Calculated properties

formula & space group & case & method & largest local spin magnetic moment μ$_{spin}$ [μ_B] \\
\hline
magnesium boron nitride & P4/mmm & $\mathrm{V_{B}}^{0}$, 56 atoms per supercell & r2SCAN & 0.414 \\